## In3AlAs4 in P-43m, Cu on Al's site, an ordered alloy, with the pure elements as reservoirs
HSE06 results
remark: not checked against measurements
defect formation enthalpy with the Fermi energy at midgap: 2.44 eV
stable charge state q at midgap EF: -1 e
E_f(q = 0, EF = E_VBM): 2.69 eV
E_f(q = -1, EF = E_VBM): 2.95 eV
E_f(q = -2, EF = E_VBM): 3.59 eV

## Co substituting for Al at the (211) twin boundary in θ-CuAl2, 1.36 solute atoms per nm²
r²SCAN + Landauer transport results
remark: this method missed its lab check on pure metals' clean boundaries; may include another fault beside the boundary; what a magnetic solute adds depends strongly on the functional; the functionals differ on the solute's moment; may not be converged
specific resistance for spin-up electrons: 2.15 fΩ m²
RA of the spin-down channel alone: 2.14 fΩ m²

## Dy2O3 in Ia-3, interstitial As
G0W0 from r²SCAN + r²SCAN relaxation energies results
remark: a lower state may be missing; an unsure finite-size correction; the host's gap may be too narrow; not converged with the cell's size; not checked against measurements; 4f levels left out
(5+/3+) transition level above the valence band: 0.76 eV
(3+/+) transition level above the valence band: 2.97 eV

## amorphous indium gallium zinc oxide with an atomic ratio of In:Ga:Zn = 2:1:1, Ga atom (bonded to 4 O; 2.84 Å from the defect) at an O vacancy (charge 0; the missing O was bonded to 2 In and 1 Ga; nearest metals In at 1.6 Å, In at 1.8 Å, In at 2.7 Å, Ga at 2.8 Å and Ga at 3.4 Å)
HSE06 on r²SCAN geometries results
remark: such values missed their lab check; a learned potential made the glass
nuclear quadrupole coupling constant C_Q of ⁷¹Ga: 32.2 MHz

## gas-phase EI fragmentation SiCl3(NH2) + e⁻ → [SiCl2(NH2)]⁺ + Cl + 2e⁻
r²SCAN-D4//ωB97X-D3(BJ) results
remark: not checked against measurements
thermochemical reaction threshold ΔE(0 K): 11.72 eV

## Sc atom dissolved interstitially in amorphous Si3N4, total charge +1, sample mean over the set of cells
HSE06 on r²SCAN geometries results
remark: not checked against measurements; a learned potential made the glass; the guest binds to a flaw of the glass in some cells; a lower path may be missing
Em (10 Å, from lowest-energy site): 4.71 eV

## a-SiO2 slab with 4.1 surface OH per nm², reaction O-H* + Ru(EtCp)2 → O-Ru(EtCp)* + EtCpH (Ru(EtCp)2 = bis(ethylcyclopentadienyl)ruthenium) at a full inhibitor layer of 1,3-dimethylimidazol-2-ylidene (bound by IMe + H* → C5H9N2*; 0.7 per nm²), 1.45 nm² supercell
ωB97M-V//r²SCAN+rVV10 results
remark: not checked against measurements; one patch of a glass that a learned potential made; the slab has a lower form
apparent activation energy relative to the separated reactants: 1.34 eV
activation barrier relative to the adsorbed state: 2.39 eV
reaction energy before product desorption, relative to the separated reactants: 0.31 eV
ΔE_rxn (separated reactants → separated products): 2.03 eV

## lanthanum-doped HfO2, monoclinic P21/c polymorph, 6.25% cation-site substitution, 1.56% of O sites vacant as compensation, epitaxially strained to the (001) plane of the polar phase at -3% biaxial strain, in its own lowest-energy orientation, single Hf30La2O63 SQS
HSE06 on r²SCAN+rVV10 geometries results
remark: not checked against measurements
computed energy band gap (counting any defect levels): 5.22 eV

## an O vacancy with added H and F near the interface of amorphous Al2O3 on amorphous InGaZnO4, 0.7 Å into the amorphous InGaZnO4 from interface 2
HSE06 results
remark: one site in one model; one charge is only metastable; the glass itself may hold the carrier; an unsure charge correction; this method missed its lab check
Et − Ev (+2/0), a-InGaZnO4: 3.54 eV

## gas-phase dissociative ionization e⁻ + Hhfac → CF3C(OH)CHCO⁺ + CF3 + 2 e⁻, parent molecule: hexafluoroacetylacetone (enol)
PBE0-D3(BJ)//ωB97X-D3(BJ) results
thermochemical reaction threshold ΔE(0 K): 10.54 eV

## BN in F-43m, O on N's site at the intrinsic stacking fault on (111), charge +1
r2SCAN results
Bader charge of O at the site nearest the fault plane: -1.57 e
shortest interatomic distance from O at the site adjacent to the fault plane (closest site): 1.648 angstrom
oxygen Bader net charge away from the fault (bulk-like site): -1.57 e
nearest-neighbor distance of O far from the fault: 1.644 angstrom

## (Y, Mo)-codoped t-ZrO2 (P42/nmc) with dopants on 12.5% and 6.25% of cation sites, respectively, stress-free, Zr26Y4Mo2O64 SQS supercell, one configuration
r²SCAN+rVV10 results
remark: this method missed its lab check
total energy relative to the ferroelectric orthorhombic phase (Pca21): -30.3 meV per formula unit

## sixth transition state in the aqueous cleavage of the Ge-O bond of GeCl3-OGeH3 (a cluster model of GeO2) by H2O2 (keeping its O-O bond), 3 further explicit waters, etchant at 1 mol/L, associative path; at this point: H transfer
B3LYP-D4/C-PCM results
germanium–oxygen separation along the bond to the leaving group: 2.029 angstrom
modulus of the imaginary frequency ωi: 331 1/cm

## amorphous InGaZnO4 (cooled at 3 K/ps), O atom (bonded to 1 In, 2 Ga and 1 Zn; 2.73 Å from the defect) at an O vacancy holding two H (charge 0; as two H on metals; the missing O was bonded to 2 In, 1 Ga and 1 Zn; nearest metals Ga at 1.7 Å, Zn at 2.0 Å, In at 2.2 Å, In at 2.6 Å and Zn at 3.3 Å)
r2SCAN results
remark: not checked against measurements; a learned potential made the glass; with the core hole its sign may differ
O 1s XPS binding energy shift (initial-state approximation) referenced to the mean of all O sites in the defect-free film: 0.18 eV
O 1s BE shift (initial state only, same atom, defective minus pristine): -0.46 eV

## WCl3(ads) on W(110)
rev-vdW-DF2 results
remark: this method missed its lab check; some starts fell apart, so it may be short-lived
adsorption energy E_ads (negative = bound): -5.78 eV
ΔEf (vs. W(s), HCl(g), H2(g)): -3.81 eV

## bare (001) surface of C54-TiSi2, C atom (in C2H6In; bonded to 3 H and In, and to Ti of the surface) of reacted InMe3 (split into C2H6In (on Si and Ti) and CH3 (on Si)), θ = 0.64 nm⁻²
r²SCAN on r²SCAN+rVV10 geometries results
remark: the thin slab distorts; the surface is metastable, as it has a lower form; other products may be lower
ground-state q_Bader(C): -0.46 e
Bader charge on C in the core-hole state, including the charge of the hole: -1.24 e
increase in the adsorbate's Bader electron population with the core hole (an overestimate of the charge transfer): 0.57

## beta-Si3N4, migration of the antimony interstitial, path: the lowest for long-range travel along one line, charge +1
HSE06 results
remark: not checked against measurements
migration energy ΔEm: 0.09 eV
migration volume (positive if pressure raises the barrier): -0.1 Å3
biaxial strain sensitivity of the activation energy for migration, (001) plane, tension positive: -12 meV/%
strain coefficient of the migration energy under uniaxial tension along [100]: -3 meV/%

## decomposition CHNH* → CNH* + H* over Ni-terminated δ-Ni2Si(100), indexed with b < a < c
harmonic transition-state theory on r²SCAN+rVV10//rev-vdW-DF2 results
remark: the same calculation in rev-vdW-DF2 missed its lab check on barriers
log10 kf(200 °C) in s⁻¹: 4.5
log10 kf(300 °C) in s⁻¹: 6.2
log10 kf(400 °C) in s⁻¹: 7.5
lg(k_rev/s⁻¹) at 300 °C, site-normalised, unit coverages: 6.6

## gas-phase reaction Mo(CO)5(N2) → Mo(CO)4(N2) + CO
a collision-limit estimate on ωB97M-V//PBE0-D3(BJ) results
remark: not checked against measurements
common logarithm of an upper bound on the high-pressure-limit rate constant in s⁻¹ at 200 °C: 2.0
common logarithm of an upper bound on the high-pressure-limit rate constant in s⁻¹ at 300 °C: 4.9
common logarithm of an upper bound on the high-pressure-limit rate constant in s⁻¹ at 400 °C: 6.9

## CH2C(O)O adsorbed on Ru(10-15)
RPBE//rev-vdW-DF2 results
remark: the same calculation in rev-vdW-DF2 missed its lab check
formation energy referenced to gas-phase CH4, H2O and H2: 2.43 eV

## single GeSe sheet adopting the SnS crystal structure, strained by +4% along armchair and clamped along zigzag, atoms relaxed from a polar structure
HSE06 on r²SCAN+rVV10 geometries results
remark: not checked against measurements
2D in-plane polarisation: 505 pC/m
effective charge per metal atom averaged over the polar displacement: 4.2 e

## transition state of the gas-phase protolysis Ir(EtCp)(chd) + CH3OH → Ir(CH3O)(chd) + EtCpH, singlet path; EtCpH: 1-ethylcyclopentadiene, chd: 1,3-cyclohexadiene
ωB97X-D3(BJ) results
modulus of the imaginary frequency ω‡: 1289 1/cm
Hirshfeld charge of the first reactant fragment: -0.01 e

## gas-phase dissociative attachment (e + MoF4(OH) → OH⁻ + MoF4)
PBE0-D3(BJ)//ωB97X-D3(BJ) results
remark: not checked against measurements
thermochemical reaction threshold ΔE(0 K): 1.69 eV

## cyclo-C(O)CH2CHCHCHCHCH2CH_ads at the Cu(111) surface
RPBE//rev-vdW-DF2 results
remark: the same calculation in rev-vdW-DF2 missed its lab check
formation energy referenced to gas-phase H2O, CH4 and H2: 12.33 eV

## Al,Y-codoped m-ZrO2 (P21/c), 6.25% Al and 6.25% Y per cation site, compensating V_O on 3.12% of O sites, stress-free, Zr28Al2Y2O62 SQS supercell, one configuration
r2SCAN results
remark: not checked against measurements; a more distorted form of the stress-free polar phase is lower
total energy relative to the ferroelectric orthorhombic phase (Pca21): -51.1 meV per formula unit

## 4H-SiC (P63mc) doped with 7.6×10²⁰ cm⁻³ As (1.56% of the Si sublattice), periodic array of neutral dopants, site beside 4 C (quasi-cubic), at the undoped r2SCAN lattice, a competing form, moved to the site beside 4 C (hexagonal), site symmetry 3m
r2SCAN results
remark: not checked against measurements
energy with respect to the energetically favoured geometry of site symmetry 3m: 0.03 eV
average As nearest-neighbor distance: 1.932 angstrom
smallest interatomic separation between As and its nearest neighbors (NN): 1.930 angstrom
maximum As–ligand bond length: 1.940 angstrom
As off-center displacement: 0.01 angstrom

## amorphous indium gallium zinc oxide with an atomic ratio of In:Ga:Zn = 5:1:6, O atom (bonded to 1 In, 1 Ga and 2 Zn; 3.86 Å from the defect) at an O vacancy (charge +2; the missing O was bonded to 2 In and 2 Zn; nearest metals In at 2.2 Å, Zn at 2.2 Å, Zn at 2.2 Å, In at 2.3 Å and Zn at 3.6 Å)
HSE06 on r²SCAN geometries results
remark: such values missed their lab check; a learned potential made the glass; includes a lasting rearrangement of the glass
¹⁷O NMR quadrupolar coupling parameter C_Q: 3.14 MHz

## amorphous indium gallium zinc oxide with an atomic ratio of In:Ga:Zn = 4:2:3, O atom (bonded to 1 In and 3 Zn; 2.83 Å from the defect) at an O vacancy (charge 0; the missing O was bonded to 1 In, 1 Ga and 1 Zn; nearest metals Ga at 1.5 Å, In at 1.7 Å, Zn at 2.3 Å, In at 3.2 Å and Zn at 3.4 Å)
r2SCAN results
remark: not checked against measurements; a learned potential made the glass; with the core hole its sign may differ
O 1s XPS binding energy shift (initial-state approximation) referenced to the mean of all O sites in the defect-free film: 0.16 eV
O 1s BE shift (initial state only, same atom, defective minus pristine): 0.31 eV

## ZrAu4 in Pnma, r2SCAN structure, axes b < a < c
HSE06 results
areal ballistic conductance for transport normal to the (001) plane: 0.311 ×10¹⁵ S/m²
areal ballistic conductance for transport normal to the (100) plane: 0.316 ×10¹⁵ S/m²
areal ballistic conductance for transport normal to the (010) plane: 0.429 ×10¹⁵ S/m²
areal ballistic conductance for transport normal to the (110) plane: 0.386 ×10¹⁵ S/m²
areal ballistic conductance for transport normal to the (101) plane: 0.314 ×10¹⁵ S/m²
areal ballistic conductance for transport normal to the (011) plane: 0.413 ×10¹⁵ S/m²

## otherwise H-covered Si(001)-2×1 with rebonded SB steps, reaction Si3H8(g) → Si2H5* + SiH3* (dissociative adsorption) at the two atoms of the upper terrace's last dimer (bare Si and bare Si), 4.73 nm² cell
HSE06-D3(BJ)//r²SCAN+rVV10 with a ωB97M-V cluster correction results
remark: not checked against measurements
ΔE_rxn from the separated reactants to the product: -2.81 eV

## Gd-doped tetragonal (P42/nmc) HfO2 with Gd on 6.25% of cation sites and compensating vacancies on 1.56% of O sites, epitaxially strained to the (001) plane of the polar phase at -1% biaxial strain, in its own lowest-energy orientation, single Hf30Gd2O63 SQS
PBEsol results
remark: the same calculation in r2SCAN+rVV10 missed its lab check; functionals disagree widely
εr^S (static, mean): 117.7
ε⊥ at constant strain (4-fold axis in-plane): 153.5
lowest eigenvalue of the clamped static dielectric tensor: 21.2
middle eigenvalue of the static dielectric tensor at fixed strain: 53.4
largest principal static dielectric constant at fixed strain: 278.7

## aqueous-phase scission of the silicon–germanium bond in SiH(OH)2-GeH3 (a molecular model for SiGe) by HF, associative pathway, 3 additional explicit waters, etchant concentration 1 mol/L
LC-ωPBE-D3(BJ)/SMD//B3LYP-D4 results
remark: this method missed its lab check; in ωB97M-V/SMD it lies below a neighboring minimum, so is no barrier from that side
ΔG(TS3, H transfer) vs. separated reactants at 25 °C: 46.6 kJ mol⁻¹